DFT results

ωB97X-D3(BJ) run on reaction of Al(CH3)2Cl with HBr to form Al(CH3)2Br and HCl in the gas phase finished: ΔS_rxn at 298 K and 1 bar = -1.4 J/(mol K), zero-point vibrational energy contribution to the heat of reaction = 1.0 kJ/mol
ωB97X-D3(BJ) run on the gas-phase reaction HfI4 + SiCl(OSiH3)3 → HfClI3 + SiI(OSiH3)3, second reactant: a molecular model of a chloride; surface modeled: silica finished: ΔS_rxn at 298 K and 1 bar = 11.0 J/(mol K)
ωB97X-D3(BJ) run on gas-phase ligand exchange Co(tmeda)Cl2 + AlI3 → Co(tmeda)ClI + AlClI2, tmeda: tetramethylethylenediamine finished: ΔS_rxn at 298 K and 1 bar = 12.3 J/(mol K), zero-point vibrational energy contribution to the heat of reaction = 0.7 kJ/mol
ωB97X-D3(BJ) run on gas-phase ligand exchange between RuOF4 and AlH(CH3)2 to form RuH(O)F3 and Al(CH3)2F (remark: a species has a lower, rearranged form) finished: ΔS_rxn at 298 K and 1 bar = 18.9 J/(mol K), zero-point vibrational energy contribution to the heat of reaction = 4.9 kJ/mol
ωB97X-D3(BJ) run on SiCl3 + HF abstraction channel of the gas-phase F + SiHCl3 reaction finished: ΔS_rxn at 298 K and 1 bar = 20.7 J/(mol K), zero-point vibrational energy contribution to the heat of reaction = 0.1 kJ/mol
ωB97X-D3(BJ) run on the gas-phase ligand exchange CoCl2 + Al(C2H5)3 → Co(C2H5)Cl + Al(C2H5)2Cl finished: ΔS_rxn at 298 K and 1 bar = 25.0 J/(mol K), zero-point vibrational energy contribution to the heat of reaction = -0.1 kJ/mol
ωB97X-D3(BJ) run on gas-phase protolysis Cu(P(CH3)3)(acac) + N2H4 → Cu(P(CH3)3)(NH2NH) + Hacac, Hacac: acetylacetone (enol), acac: acetylacetonate finished: ΔS_rxn at 298 K and 1 bar = 27.1 J/(mol K), zero-point vibrational energy contribution to the heat of reaction = -2.3 kJ/mol
ωB97X-D3(BJ) run on RuF4 + CH3F abstraction channel of the gas-phase RuF5 + CH3 reaction finished: ΔS_rxn at 298 K and 1 bar = 9.7 J/(mol K), zero-point vibrational energy contribution to the heat of reaction = 17.8 kJ/mol
ωB97X-D3(BJ) run on gas-phase reaction HfCp2Cl2 + SiH3NHSiH3 → Hf(N(SiH3)2)CpCl2 + CpH, second reactant: a molecular model of an imide bridge; surface modeled: silicon nitride finished: ΔS_rxn at 298 K and 1 bar = 5.0 J/(mol K)
ωB97X-D3(BJ) run on reaction of WClF5 with HCl to form WCl2F4 and HF in the gas phase finished: ΔS_rxn at 298 K and 1 bar = -8.4 J/(mol K), zero-point vibrational energy contribution to the heat of reaction = 3.7 kJ/mol
ωB97X-D3(BJ) run on reaction of WCl2F4 with HCl to form WCl3F3 and HF in the gas phase finished: ΔS_rxn at 298 K and 1 bar = 9.0 J/(mol K), zero-point vibrational energy contribution to the heat of reaction = 3.7 kJ/mol
ωB97X-D3(BJ) run on reaction of In(OH)2Cl with H2O to form In(OH)3 and HCl in the gas phase finished: ΔS_rxn at 298 K and 1 bar = -7.8 J/(mol K), zero-point vibrational energy contribution to the heat of reaction = -6.9 kJ/mol
ωB97X-D3(BJ) run on gas-phase ligand exchange between SnCl2 and AlI3 to form SnClI and AlClI2 finished: ΔS_rxn at 298 K and 1 bar = 16.7 J/(mol K), zero-point vibrational energy contribution to the heat of reaction = 0.5 kJ/mol
ωB97X-D3(BJ) run on gas-phase reaction CH3C(O)OH + SiCl(OSiH3)3 → HCl + Si(OSiH3)3(OC(O)(CH3)), second reactant: a molecular model of a chloride; surface modeled: silica finished: ΔS_rxn at 298 K and 1 bar = -47.1 J/(mol K)
ωB97X-D3(BJ) run on the gas-phase ligand exchange GeH4 + BCl3 → GeH3Cl + BHCl2 finished: ΔS_rxn at 298 K and 1 bar = 24.9 J/(mol K), zero-point vibrational energy contribution to the heat of reaction = 5.5 kJ/mol
ωB97X-D3(BJ) run on formation of Ni(SiH2Cl)Cl3 from NiCl2 and SiH2Cl2 by gas-phase oxidative addition (remark: a species has a lower, rearranged form; an atom bridges the metal and another atom in the product; a species is a high-lying quintet, not what would really form) finished: ΔS_rxn at 298 K and 1 bar = -120.2 J/(mol K), zero-point vibrational energy contribution to the heat of reaction = -2.8 kJ/mol
ωB97X-D3(BJ) run on reaction of SiF2(NH2)2 with NH3 to form SiF(NH2)3 and HF in the gas phase finished: ΔS_rxn at 298 K and 1 bar = -4.9 J/(mol K), zero-point vibrational energy contribution to the heat of reaction = -4.2 kJ/mol
ωB97X-D3(BJ) run on the gas-phase abstraction Sc(Me-amd)Cp2 + OH → Sc(CH3NC(CH2)NCH3)Cp2 + H2O, Me-amd: N,N'-dimethylacetamidinate finished: ΔS_rxn at 298 K and 1 bar = -3.9 J/(mol K), zero-point vibrational energy contribution to the heat of reaction = -2.0 kJ/mol
ωB97X-D3(BJ) run on the gas-phase abstraction ScBr3 + CH3 → ScBr2 + CH3Br finished: ΔS_rxn at 298 K and 1 bar = 0.9 J/(mol K), zero-point vibrational energy contribution to the heat of reaction = 17.2 kJ/mol
ωB97X-D3(BJ) run on gas-phase metathesis of MoF5 with SiH3N(CH3)2 to form Mo(N(CH3)2)F4 and SiH3F finished: ΔS_rxn at 298 K and 1 bar = -28.4 J/(mol K), zero-point vibrational energy contribution to the heat of reaction = 2.8 kJ/mol
ωB97X-D3(BJ) run on the gas-phase ligand exchange Si(OCH3)4 + Zn(C2H5)2 → Si(CH2CH3)(OCH3)3 + Zn(C2H5)(CH3O) finished: ΔS_rxn at 298 K and 1 bar = 21.7 J/(mol K), zero-point vibrational energy contribution to the heat of reaction = -0.7 kJ/mol
ωB97X-D3(BJ) run on gas-phase oxidative addition CuCp + CH3OH → CuH(CH3O)Cp (remark: a species has a lower, rearranged form) finished: ΔS_rxn at 298 K and 1 bar = -143.1 J/(mol K), zero-point vibrational energy contribution to the heat of reaction = -4.8 kJ/mol
ωB97X-D3(BJ) run on gas-phase ligand exchange between WBr5 and BCl3 to form WBr4Cl and BBrCl2 finished: ΔS_rxn at 298 K and 1 bar = 11.5 J/(mol K), zero-point vibrational energy contribution to the heat of reaction = -0.1 kJ/mol
ωB97X-D3(BJ) run on reaction of Al(CH3O)(CH3)2 with CH3OH to form Al(CH3O)2(CH3) and CH4 in the gas phase finished: ΔS_rxn at 298 K and 1 bar = -27.1 J/(mol K), zero-point vibrational energy contribution to the heat of reaction = 0.8 kJ/mol
ωB97X-D3(BJ) run on gas-phase reaction Ru(dmbd)(CO)2 + C6H5OH → RuH(OC6H5)(dmbd)(CO)2, second reactant: a molecular model of a phenolic hydroxyl; surface modeled: an oxidised carbon mask, or a resist; dmbd: 2,3-dimethylbutadiene finished: ΔS_rxn at 298 K and 1 bar = -194.9 J/(mol K), zero-point vibrational energy contribution to the heat of reaction = -1.4 kJ/mol